{"compound": "La3Ir2Cu2Si4", "space_group": "Immm", "method": "DFT-r2SCAN", "main component Vzz of the EFG tensor at Ir [×10²¹ V/m²]": -5.26, "quadrupole asymmetry parameter for iridium": 0.33, "Ir NQCC (absolute value) [MHz]": 104, "highest nuclear quadrupole resonance frequency of iridium [MHz]": 52.9}
{"compound": "Ni3PtO", "space_group": "Pm-3m", "method": "r2SCAN + SOC", "local orbital moment on Ni for spin quantisation along the c axis [Bohr magnetons]": 0.024, "orbital magnetic moment of nickel with spins along the a axis [Bohr magnetons]": 0.031}
{"compound": "La8Co4Au", "space_group": "C2/m", "method": "DFT-r2SCAN", "main component Vzz of the EFG tensor at Au [×10²¹ V/m²]": -47.6, "quadrupole asymmetry parameter for gold": 0.34, "Au NQCC (absolute value) [MHz]": 629, "highest nuclear quadrupole resonance frequency of gold [MHz]": 320}
{"compound": "Cu3ZnF8", "space_group": "P1", "method": "DFT-r2SCAN", "energy separation to the next valence band of the same spin [eV]": 0.56}